Within PW91, NaLi3S2 (space group Fd-3m) is found to have a calculated smallest direct gap of 3.410 eV.

tetragonal Na₂Mn₂PAs (space group No. 99) was studied in MS2, where its calculated smallest direct gap equals 0.826 eV.

trigonal TiSi₇C₈ (space group No. 156) was studied in GLLB-SC, where its calculated smallest direct gap equals 2.324 eV.

HfTiO4 (space group C2/m) was studied in HSE06, where its calculated smallest direct gap equals 4.524 eV.